First-principles data

At the DFT-PBEsol level, the (11-20) face of Sn1 Te3 Zn1 (R3m) (film 6.3 angstroms in thickness) shows an average distance from each atom to its closest neighbor of 2.688 Å, a geometric slab thickness excluding atomic radii of 4.988 Å and a minimum atomic pair distance r_min of 2.471 Å.
At the DFT-PBEsol level, the (010) surface of PbSn2O3 (P21/m) (5.9 Å film) shows an average distance from each atom to its closest neighbor of 2.164 Å, a geometric slab thickness excluding atomic radii of 3.903 Å and a minimum atomic pair distance r_min of 2.123 Å.
According to PBE+D3(BJ), a two-dimensional structure of Ga2 In4 S1 Se5 (Cm) (layer count 2) has an average distance from each atom to its closest neighbor of 2.530 Å, a thickness excluding van der Waals radii of 13.53 Å and an average interlayer spacing of 8.174 Å.
At the DFT (r2SCAN) level, the (010) surface of Ti2NbCN2 (Imm2) (8.6 Å film) shows an average distance from each atom to its closest neighbor of 2.056 Å, a geometric slab thickness excluding atomic radii of 6.663 Å and a minimum atomic pair distance r_min of 1.964 Å.
According to PBE+D3(BJ), a two-dimensional structure of Hf1 S1 Se1 (Cm) (layer count 2) has an average distance from each atom to its closest neighbor of 2.576 Å, a thickness excluding van der Waals radii of 9.229 Å and an average interlayer spacing of 5.984 Å.
According to DFT-PBEsol, the (0001) face of Ir1 Mn3 (P6_3/mmc) (film 4.0 angstroms in thickness) (remark: doubtful) has an average distance from each atom to its closest neighbor of 2.334 Å, a geometric slab thickness excluding atomic radii of 1.968 Å and a minimum atomic pair distance r_min of 2.302 Å.
According to DFT (r2SCAN), the (11-20) face of niobium monophosphide (NbP) (P-6m2) (film 8.2 angstroms in thickness) has an average distance from each atom to its closest neighbor of 2.487 Å, a geometric slab thickness excluding atomic radii of 6.648 Å and a minimum atomic pair distance r_min of 2.443 Å.
According to DFT-PBEsol, a (110) film of InN (about 8 Å thick, with Ga for the outermost In) has an average distance from each atom to its closest neighbor of 2.154 Å, a thickness excluding van der Waals radii of 6.256 Å and a shortest interatomic distance between a substituted site and the remainder of the film of 2.071 Å.
At the PBE+D3(BJ) level, a two-dimensional structure of Mo1 Nb1 Se4 (Pmmn) (layer number N = 1) shows an average distance from each atom to its closest neighbor of 2.553 Å, a thickness excluding van der Waals radii of 3.387 Å, an a-axis lattice constant of 3.365 Å and a b-axis length of 5.828 Å.
According to DFT-PBEsol, the (0001) face of Ge1 Si1 W1 (P3_212) (film 6.7 angstroms in thickness) has an average distance from each atom to its closest neighbor of 2.528 Å, a geometric slab thickness excluding atomic radii of 4.882 Å and a minimum atomic pair distance r_min of 2.438 Å.
At the DFT-PBEsol level, the (111) face of Au3 Cu1 (Pm-3m) (film 4.6 angstroms in thickness) shows an average distance from each atom to its closest neighbor of 2.709 Å, a geometric slab thickness excluding atomic radii of 2.449 Å and a minimum atomic pair distance r_min of 2.709 Å.
According to PBE+D3(BJ), a two-dimensional structure of S1 Sb2 Se1 Te1 (P2/m) (layer count 2) has an average distance from each atom to its closest neighbor of 2.790 Å, a thickness excluding van der Waals radii of 16.78 Å and an average interlayer spacing of 9.538 Å.